Crystal & Symmetry & Case & Method & Remark & Result \\
\hline
amorphous HfO2 with 6.7 OH per 100 Å² of surface & - & reaction CH3O3S* + H2O → MeSO3H + OH* at a full inhibitor layer of methanesulfonic acid (bound by MeSO3H + OH* → CH3SO3* + H2O; 4.2 per nm²), 1.19 nm² cell & optB88-vdW//r2SCAN+rVV10 & r2SCAN+rVV10 missed its lab check on layers' densities and losses; a higher saddle may lie on the way; one patch of a glass that a learned potential made & ΔE‡ (from the adsorbed state) 2.42 eV; transition-state energy relative to the separated reactants 1.53 eV \\
CHCHCCHC* + O* → CCHCCHC* + OH* on Ni(111) & - & - & harmonic transition-state theory on optB88-vdW//rev-vdW-DF2 & the same calculation in rev-vdW-DF2 missed its lab check on barriers & log10 of the forward rate constant in site⁻¹ s⁻¹ at 200 °C and unit coverages -2.4; log10 of the forward rate constant in site⁻¹ s⁻¹ at 300 °C and unit coverages 0.3; log10 of the forward rate constant in site⁻¹ s⁻¹ at 400 °C and unit coverages 2.3; log10 of the reverse rate constant in s⁻¹ at 300 °C, per site at unit coverages 3.2 \\
cubic Rh (metallic rhodium) & No. 225 & freestanding (100) thin film (t = 0.76 nm), 4 atomic layers, with 6.9 N atoms/nm² adsorbed in an ordered layer on the top face, 300 K, current along [001] & PBEsol on rescaled r2SCAN geometries & not checked against measurements & G_ball/W (ΔE_F = -0.2 eV) 14.2 G₀/nm; G_ball/W (ΔE_F = -0.1 eV) 15.8 G₀/nm; G_ball/W (ΔE_F = +0.1 eV) 12.8 G₀/nm; G_ball/W (ΔE_F = +0.2 eV) 14.0 G₀/nm \\
ClF3 adsorbed on bare W(110) & - & coverage 0.88 per nm², reacted: split into Cl (on W) and 3 × F (on W), 3 Cl-F bonds opened & r2SCAN+rVV10 & - & nonlocal dispersion contribution to the adsorption energy -0.41 eV \\
gaseous AlF3(PMe3) & - & name: trifluoro(trimethylphosphine)aluminium & B2GP-PLYP-D3(BJ)//ωB97X-D3(BJ) & not checked against measurements; the ion is at best metastable; a dipole-bound anion wouldn't show in this basis & adiabatic electron affinity (anion is a weakly bound complex of fragments) -0.37 eV \\
alpha-quartz silicon dioxide & No. 154 & vacancy-H pair (V(O)–H(i)), charge 0, spin 1/2, about C1 symmetry, nucleus: O with 2 Si at 1.61 Å, 3.85 Å from the atom with the most spin & DD-PBE0 on HSE06 geometries & this charge is never the stable one & Fermi contact hyperfine coupling a_iso of ¹⁷O -1.88 MHz; A_dip(¹⁷O) (A∥ = A_iso + 2A_dip) -0.75 MHz; quadrupolar coupling constant χ of oxygen-17 -5.42 MHz; Voronoi spin population of the atom 0.007 electrons \\
neutral Be atom interacting with a neutral Nb atom in vacuum & - & lowest electronic state found, relative to the separate atoms & scalar-relativistic LDA & not checked against measurements & interaction energy at a separation of 1.4 Å 4.445 eV; interaction energy at a separation of 1.5 Å 2.543 eV; interaction energy at a separation of 1.6 Å 1.261 eV; interaction energy at a separation of 1.8 Å -0.307 eV; interaction energy at a separation of 2 Å -1.332 eV; interaction energy at a separation of 2.2 Å -1.623 eV \\
Pt(MeCp)Me3 adsorbed on Si(100)-(2×1), with one F on each dimer atom & - & coverage 0.85 per nm², intact & r2SCAN+rVV10 & - & deformation energy of the substrate 0.05 eV; deformation energy of the adsorbate 0.01 eV; interaction energy of the deformed adsorbate and surface -0.57 eV; nonlocal dispersion contribution to the adsorption energy -0.41 eV \\
a 3-atom Ag cluster on bare NiAl(110) & - & lowest form found, unreacted with the surface & r2SCAN+rVV10 & this method missed its lab check & energy gain per atom on clustering of isolated adatoms (positive if clustering is favourable) 0.07 eV; energy required to detach a single atom from the cluster onto the bare surface as an isolated adatom 0.11 eV; formation energy per atom with respect to bulk metal 0.26 eV; energy released per atom on forming the adsorbed cluster from free gas-phase atoms (positive if exothermic) 2.91 eV \\
orthorhombic antipolar polymorph of Hf0.5Zr0.5O2 with Pbca symmetry & - & clamped to the polar phase's (111) plane at +1% biaxial strain, in its own lowest orientation, one quasi-random Hf16Zr16O64 cell & r2SCAN+rVV10 & - & mean Bader charge on Hf atoms 2.73 e; mean Bader charge on Zr atoms 2.69 e; mean Bader charge on O atoms -1.36 e \\
a-InGaZnO4 at a low density of 4.75 g/cm³ & - & In atom (bonded to 5 O; 3.96 Å from the defect) at interstitial H (charge -1; as a hydroxyl; nearest metals In at 2.5 Å, Zn at 2.6 Å, In at 2.8 Å, Zn at 2.8 Å and Zn at 2.8 Å) & DFT (r2SCAN) & such values missed their lab check, which had only other elements; a learned potential made the glass; metals trap two of the electrons, and in HSE06 such forms are almost never as stable as charge +1; includes a lasting rearrangement of the glass & ¹¹⁵In C_Q -128 MHz; electric field gradient asymmetry parameter 0.71 \\
amorphous mixed oxide of indium, gallium and zinc in the atomic proportions 2:1:2 & - & In atom (bonded to 5 O at 2.04 to 2.30 Å), defect-free, quenched sample 2 & DFT (r2SCAN) & such values missed their lab check, which had only other elements; a learned potential made the glass & ¹¹⁵In C_Q -243 MHz; electric field gradient asymmetry parameter 0.67 \\